When EtCpH adsorbed on Ni/Si-terminated NiSi(010) (axes b < a < c) (EtCpH: 1-ethylcyclopentadiene) is calculated with rev-vdW-DF2, the minimum adsorbate–surface C–Ni distance is 2.17 Å, the minimum adsorbate–surface C–Si distance is 1.93 Å and the d_max(C-C) within the adsorbate is 1.55 Å.